Computed values

compound  space group  system  functional  remark  result
TaSi4C3Ge2  P3m1  at 2 GPa  PBEsol  -  DOS within ~0.2 eV of E_F 0.303 states/eV per atom
Ge2SiC  Pmm2  at 9 GPa  GFN1-xTB (tight binding)  -  DOS within ~0.2 eV of E_F 0.289 states/eV per atom
PtAu  P-6m2  +2.25% biaxial strain in the (0001) plane  PBEsol  doubtful  DOS within ~0.2 eV of E_F 0.591 states/eV per atom; total energy per atom referenced to zero strain 16.74 meV per atom
NbRuCo  Imma  -  r²SCAN  -  DOS within ~0.2 eV of E_F 1.308 states/eV per atom
W₄MoCAs₄  P3m1  under biaxial strain of -2.25% in the (11-20) plane  LAK  -  DOS within ~0.2 eV of E_F 0.331 states/eV per atom
IrO₂  P4₂/mnm  uniaxial strain ε = -1.5% along [001]  revTPSS  -  DOS within ~0.2 eV of E_F 0.468 states/eV per atom
InGaNAs  Pm  uniaxially strained by +1% along [010], zero transverse strain  PBE  -  DOS within ~0.2 eV of E_F 0.099 states/eV per atom
Pb₅C₄Ge  P3m1  2 GPa  r²SCAN  -  DOS within ~0.2 eV of E_F 0.217 states/eV per atom
HfZrW₂Mo₂  Imm2  -  LDA  -  DOS within ~0.2 eV of E_F 0.483 states/eV per atom
VMoGeSi3  Amm2  -  r²SCAN  -  DOS within ~0.2 eV of E_F 0.345 states/eV per atom
Sn₃C₂Ge  I-4m2  uniaxially strained by +1.5% along [110], zero transverse strain  PBEsol  doubtful  DOS within ~0.2 eV of E_F 0.106 states/eV per atom
Fe₂AsCl  -  2D sheet  PBEsol  -  DOS within ~0.2 eV of E_F 0.457 states/eV per atom; spin polarization near the Fermi level 38.36 %; largest on-site spin moment 2.271 μB